Calculated properties

r2SCAN+D3(BJ) predicts that Mo3ZrS7Te in Pm has an average distance from the Zr site to its 6 nearest neighbors of 2.529 Å. HSE06 hybrid DFT predicts that K2CaZrSe4 in P2/m has an average distance from the Zr site to its 6 nearest neighbors of 2.736 Å. r2SCAN meta-GGA predicts that ZrW2TaC4 in C2/m has an average distance from the Zr site to its 6 nearest neighbors of 2.282 Å. r2SCAN meta-GGA predicts that Tl2Cu2ZrSe4 in C2/m has an average distance from the Zr site to its 6 nearest neighbors of 2.726 Å.